Crystal & Space group & Case & Theory & Remark & Result \\
\hline
cadmium oxide (CdO) & - & (10-10) thin film, about 13 Å thick, with Te for the outermost O & DFT-HSE06 & - & electronic density of states near the Fermi level (within about 0.2 eV) 0.068 states/eV per atom \\
trigonal Hf2TiV2Se10 & No. 164 & neutral interstitial Li atom (Li_i), 45-atom cell, from the pure elements & MACE-MPA-0 (machine-learned potential) & doubtful: it includes the strain energy of another functional's geometry & formation enthalpy -1.77 eV \\